Computed values

When KBa7Fe4S16 [Pm] is calculated with r2SCAN+rVV10, the mass per unit volume is 4.05 g/cm3, the cohesive energy is 4.57 eV atom⁻¹ and the N(EF) is 0.118 per eV per atom.
When Li₂Zr₅O₂ [R3m] is calculated with DFT-r2SCAN, the mass per unit volume is 5.82 g/cm3, the energy relative to the most stable decomposition products is 130 meV atom⁻¹, the cohesive energy is 5.35 eV atom⁻¹ and the N(EF) is 0.39 per eV per atom.
When Ba2Nd2Cd2H [I-4] is calculated with r2SCAN+rVV10, the mass per unit volume is 5.86 g/cm3, the energy relative to the most stable decomposition products is 48 meV atom⁻¹ and the N(EF) is 0.81 per eV per atom.
When Ca2PbZrSi2O10 [P-1] is calculated with DFT-r2SCAN, the mass per unit volume is 4.77 g/cm3, the energy relative to the most stable decomposition products is 10 meV atom⁻¹ and the cohesive energy is 6.07 eV atom⁻¹.